Simulation summary

## Pd₄LaS₂ (space group P4₂/mnm)
r²SCAN results
L* value: 75
a*: 2
color parameter b*: 4
chroma in the CIE L*a*b* colour space: 5

## RhTi6N4 (space group Cmcm)
r²SCAN results
L* value: 78
a*: 1
color parameter b*: 6
chroma in the CIE L*a*b* colour space: 6

## Zr6RuTe2 (space group P-62m)
r²SCAN results
L* value: 79
a*: 0.00
color parameter b*: 3
chroma in the CIE L*a*b* colour space: 3

## AcTcPO (space group P4/nmm)
r²SCAN results
L* value: 58
a*: 3
color parameter b*: -3
chroma in the CIE L*a*b* colour space: 5

## Hf2Rh2Al (space group Immm)
r²SCAN results
L* value: 74
a*: 9
color parameter b*: 5
chroma in the CIE L*a*b* colour space: 11

## NbSb₂ (space group I4/mcm)
r²SCAN results
L* value: 76
a*: -1
color parameter b*: 2
chroma in the CIE L*a*b* colour space: 2

## InAuAg₂Mg₂Sc₂ (space group P4̄m2)
r²SCAN results
L* value: 73
a*: 6
color parameter b*: 10
chroma in the CIE L*a*b* colour space: 12

## Pt₂RhTi₅ (space group P4̄m2)
r²SCAN results
L* value: 79
a*: 2
color parameter b*: 3
chroma in the CIE L*a*b* colour space: 3

## Al₁₂Pd₇Sr₂ (space group P6̄)
r²SCAN results
L* value: 78
a*: 3
color parameter b*: 6
chroma in the CIE L*a*b* colour space: 7

## Pu5Si3 (space group I4/mcm)
r²SCAN results
L* value: 76
a*: -1
color parameter b*: 0.00
chroma in the CIE L*a*b* colour space: 1

## Sr2Ag2In (space group P4/mbm)
r²SCAN results
L* value: 83
a*: -6
color parameter b*: 11
chroma in the CIE L*a*b* colour space: 12

## Co₃FeLaB (space group P6/mmm)
r²SCAN results
L* value: 80
a*: -2
color parameter b*: 1
chroma in the CIE L*a*b* colour space: 3

## Ga₂Zn₂MgBa (space group P3̄m1)
r²SCAN results
L* value: 81
a*: 1
color parameter b*: -4
chroma in the CIE L*a*b* colour space: 4

## NiRhCuAl (space group F-43m)
r²SCAN results
L* value: 79
a*: 1
color parameter b*: 1
chroma in the CIE L*a*b* colour space: 1

## Zn₆Au₂Cu (space group Immm)
r²SCAN results
L* value: 92
a*: -1
color parameter b*: 13
chroma in the CIE L*a*b* colour space: 13

## AuAg₆Ge (space group Amm2)
r²SCAN results
L* value: 89
a*: 0.00
color parameter b*: 3
chroma in the CIE L*a*b* colour space: 3

## FeMn (space group P3̄m1)
r²SCAN results
L* value: 80
a*: 1
color parameter b*: 2
chroma in the CIE L*a*b* colour space: 2

## Zn₈Ru₃Y₃ (space group Immm)
r²SCAN results
L* value: 83
a*: -1
color parameter b*: 4
chroma in the CIE L*a*b* colour space: 4

## Bi₂Y₄TeSe (space group P2/m)
r2SCAN+rVV10 results
L* value: 63
a*: 1
color parameter b*: -6
chroma in the CIE L*a*b* colour space: 6

## BeOs₄Ti₅ (space group P4/mmm)
r²SCAN results
L* value: 80
a*: 0.00
color parameter b*: -3
chroma in the CIE L*a*b* colour space: 3

## Ga₂Ag₂Sc (space group R3̄m)
r²SCAN results
L* value: 78
a*: 2
color parameter b*: 3
chroma in the CIE L*a*b* colour space: 3

## Ag₄BaF₁₂ (space group Im3̄m)
r²SCAN results
L* value: 92
a*: -7
color parameter b*: 19
chroma in the CIE L*a*b* colour space: 21

## Rh₆Y₅La (space group Immm)
r²SCAN results
L* value: 71
a*: 9
color parameter b*: 5
chroma in the CIE L*a*b* colour space: 10

## PtCr₃V₄ (space group P4/mmm)
r²SCAN results
L* value: 80
a*: 0.00
color parameter b*: -3
chroma in the CIE L*a*b* colour space: 3

## MnCr2SbO8 (space group Cmmm)
r2SCAN+U results
L* value: 52
a*: -2
color parameter b*: -6
chroma in the CIE L*a*b* colour space: 7

## MgNi2Ga2 (space group P-3m1)
r²SCAN results
L* value: 68
a*: 14
color parameter b*: -7
chroma in the CIE L*a*b* colour space: 15

## BaCaMg6 (space group Amm2)
r²SCAN results
L* value: 89
a*: -1
color parameter b*: 5
chroma in the CIE L*a*b* colour space: 5

## La2Pt4AgP3 (space group P-4m2)
r²SCAN results
L* value: 72
a*: 0.00
color parameter b*: -2
chroma in the CIE L*a*b* colour space: 2

## YScCuZn (space group F-43m)
r²SCAN results
L* value: 71
a*: 4
color parameter b*: 15
chroma in the CIE L*a*b* colour space: 16

## GaZnPdIr (space group P4mm)
r²SCAN results
L* value: 75
a*: 2
color parameter b*: 8
chroma in the CIE L*a*b* colour space: 8

## Mo₂VTi (space group F4̄3m)
r²SCAN results
L* value: 80
a*: -1
color parameter b*: 1
chroma in the CIE L*a*b* colour space: 2

## AlAuSr₂ (space group P2₁/m)
r²SCAN results
L* value: 78
a*: 2
color parameter b*: 3
chroma in the CIE L*a*b* colour space: 4